At the r²SCAN+D3(BJ) level, neutral antisite palladium on the tin sublattice in cubic Sn2Pd (Fm-3m, #225) (24-atom cell) (remark: doubtful) shows an average DOS within approximately ±0.4 eV of the Fermi level of 0.409 states/eV per atom.

At the DFT (PBEsol) level, BaSrZrMnO6 (F-43m) (remark: not the ground state) shows a V/N of 12.6 Å³ per atom.

At the TM level, orthorhombic Ru4ZrHf3 (Pmmm, #47) shows an average DOS within approximately ±0.4 eV of the Fermi level of 0.273 states/eV per atom.

According to rev-vdW-DF2, a neutral Se vacancy (site 2 of 6) in Hf4PtSe6Te4 (P3m1) (45-atom cell) has an average DOS within approximately ±0.4 eV of the Fermi level of 0.290 states/eV per atom.

According to PET-OMat-S (machine-learned potential), a cadmium atom occupying a titanium lattice site in cubic Laves phase Co2Ti (1 in 8) has a substitution energy of 1.45 eV.

At the Stillinger-Weber (force field) level, monoclinic Cd5ZnHg4S6Te4 (Cm, #8) shows a bulk modulus B of 56 GPa.

At the HSE06 hybrid DFT level, tetragonal Cu8Co(1 0 1) (I4/mmm, #139) (9.7 Å film) shows a magnetic moment per atom of 0.23 μB/atom.

At the MS1 level, a (110) surface slab of TlSr (about 8 Å thick, with Ba for the outermost Sr) (remark: doubtful) shows an average DOS within approximately ±0.2 eV of the Fermi level of 0.484 states/eV per atom.

At the r²SCAN+D3(BJ) level, a two-dimensional structure of monoclinic Ga4Se3S (Cm, #8) (1 layer) shows a me* of 0.28 m_0.

At the HSE12s level, the (100) surface of RhPd3 (I4/mmm) (5.8 Å film) (remark: doubtful) shows a work function of 4.76 eV.

At the DFT (PBEsol) level, cubic PtRhMnMg (F-43m, #216) shows an average DOS within approximately ±0.2 eV of the Fermi level of 0.476 states/eV per atom, a Fermi-surface average of vF of 3.182 10⁵ m/s, a DOS spin polarization near EF of 39.17 %, a G_VRH of 76.24 GPa, an E_VRH of 197.5 GPa and a c11 of 223.7 GPa.

According to DFT (PBEsol), Ta substituting for Gd in GdNbO4 (C2/c) (1 in 4) (remark: doubtful) has a total spin magnetic moment of the cell of 19.74 μB and a largest on-site spin moment of 6.764 μB.